First-principles data

At the DFT-r2SCAN level, the N-terminated rock-salt TaN(111) / fcc Rh(111) junction (listed from the bottom up, matched at 3:4 surface cells, strained by up to 0.1%, each crystal's close-packed rows turned from the last one's by 30°) (remark: an idealized interface; a lower structure may exist) shows a net Bader charge per area of the lower TaN of -2.0 e/nm² and a net Bader charge per area of the upper Rh of 2.0 e/nm².